| formula | space group | case | method | result |
|---|---|---|---|---|
| WPt3 | I4/mmm | (100)-oriented surface, film thickness 7.8 Å | DFT (PBE) | work function Φ 5.37 eV |
| alpha-WP2 | - | (100)-oriented surface, film thickness 7.4 Å | vdW-DF2 | density of states within about 0.2 eV of the Fermi energy 0.528 states/eV per atom |